Calculated properties

PtHgTl (P-62m) / DFT (LDA) / D_calc: 16.55 g/cm^3 / energy relative to the most stable decomposition products: 116 meV per atom / DOS at EF: 0.45 per eV per atom
N-phase sodium metaniobate / DFT-r2SCAN / D_calc: 4.55 g/cm^3 / energy relative to the most stable decomposition products: -51 meV per atom / atomisation energy per atom: 5.95 eV atom⁻¹; vs experimental value: NaNbO3 (orthorhombic, Pbcm): density 4.55 g/cm³
trigonal Ba₂Bi₃TaO₁₂ (P3̄1m) / r²SCAN+rVV10 / D_calc: 6.98 g/cm^3 / energy relative to the most stable decomposition products: 45 meV per atom / atomisation energy per atom: 4.96 eV atom⁻¹
hexagonal Cs₃LiSi₄ (P6₃mc) / DFT-r2SCAN / D_calc: 2.74 g/cm^3 / energy relative to the most stable decomposition products: 241 meV per atom / atomisation energy per atom: 2.74 eV atom⁻¹
monoclinic SrPbSiO₅ (C2/c) / DFT-r2SCAN / D_calc: 6.09 g/cm^3 / atomisation energy per atom: 5.29 eV atom⁻¹
CsPdSe (C2/m) / DFT-r2SCAN / D_calc: 5.45 g/cm^3 / energy relative to the most stable decomposition products: 32 meV per atom / atomisation energy per atom: 3.29 eV atom⁻¹ / DOS at EF: 0.24 per eV per atom
orthorhombic gadolinium titanium niobate (Pna2₁) / DFT-r2SCAN / D_calc: 6.07 g/cm^3 / atomisation energy per atom: 6.96 eV atom⁻¹
tetragonal Ni₄Cu₂₀Be₂₂PbSn (P4mm) / DFT-r2SCAN / D_calc: 6.76 g/cm^3 / atomisation energy per atom: 4.01 eV atom⁻¹ / DOS at EF: 0.30 per eV per atom